Calculated properties

| Compound | System | Functional | Highest vibrational wavenumber in the harmonic approximation [cm-1] |
|---|---|---|---|
| [SnF3]- in aqueous media | three-coordinate pyramidal, singlet | B3LYP-D4/C-PCM with no outer waters | 434 |